First-principles data

formula & symmetry & case & functional & bulk modulus B_0 [GPa] \\
\hline
rhombohedral Ni₃Mo & R3̄m & - & MACE-MPA-0 (machine-learned potential) & 204 \\
AuScO2 & R-3m & on the lattice of AgScO2 & PBEsol+U & 148 \\